Task: estimate the r2SCAN result for a Ga atom (neighbours O at 1.91, 1.93, 2.05, 2.07 and 2.13 Å; H at 1.62 Å; nearest metal In at 2.97 Å; 1.62 Å from the defect) at an O vacancy holding one H (charge -1; as H on metal; the missing O was bonded to 3 In and 1 Ga; nearest metals In at 1.6 Å, In at 1.8 Å, In at 2.2 Å, Zn at 3.5 Å and Ga at 3.6 Å) in InGaZnO4 with an amorphous structure (remark: not checked against measurements; a learned potential made the glass; metals trap two of the electrons, and in HSE06 such forms are almost never as stable as charge +1; without the cell's charged background, about 0.2 eV higher per unit of positive charge; with the core hole its sign may differ).
Answer: Ga 1s binding energy shift in the initial-state approximation, relative to the Ga mean in the pristine film -0.18 eV and initial-state chemical shift of the Ga 1s XPS binding energy from the same atom's defect-free value 0.09 eV